Simulation summary

silicon vacancy near the interface between SiO2 and Si0.75Ge0.25(110) strained to the Si lattice, in the Si0.75Ge0.25, 0.8 Å away from interface 1, site bonded to 1 oxygen and 3 silicon atoms
functional: HSE06
remark: one site in one model; one charge is only metastable; includes a wider rearrangement of the stack; not converged with the cell's size; this method missed its lab check
thermodynamic charge transition level ε(+2/+1) referenced to the Si0.75Ge0.25 valence band maximum: -0.36 eV
EC − Et (+2/+1, Si0.75Ge0.25): 1.26 eV
defect level (+2/+1) above EV of a-SiO2: 3.45 eV
Ec − E(+2/+1), amorphous SiO2: 4.02 eV

Ni on Si's site near the interface of pseudomorphic Si0.75Ge0.25 on Si(001), 2.1 Å into the Si0.75Ge0.25 from interface 1, at a site bonded to 4 Si
functional: HSE06
remark: one site in one model
thermodynamic charge transition level ε(0/-1) referenced to the Si0.75Ge0.25 valence band maximum: 0.41 eV
EC − Et (0/-1, Si0.75Ge0.25): 0.51 eV
ε(0/-1) − E_VBM, Si: 0.67 eV
EC − Et (0/-1, Si): 0.46 eV
thermodynamic charge transition level ε(-1/-2) referenced to the Si0.75Ge0.25 valence band maximum: 0.78 eV
EC − Et (-1/-2, Si0.75Ge0.25): 0.13 eV

Ge vacancy near the interface of HfO2/SiO2 on Si0.75Ge0.25(001) pseudomorphically strained to Si, IF 4, lower (001) Si0.75Ge0.25 face against SiO2, depth 4.5 Å in Si0.75Ge0.25, NN: 1 Ge, 3 Si
functional: HISS
remark: one site in one model; a nearby site is lower; a lower state of another sort isn't counted; not converged with the cell's size; the same calculation in HSE06 missed its lab check
thermodynamic charge transition level ε(+1/0) referenced to the Si0.75Ge0.25 valence band maximum: 0.40 eV
thermodynamic charge transition level ε(0/-1) referenced to the Si0.75Ge0.25 valence band maximum: 0.63 eV
thermodynamic charge transition level ε(-1/-2) referenced to the Si0.75Ge0.25 valence band maximum: 0.91 eV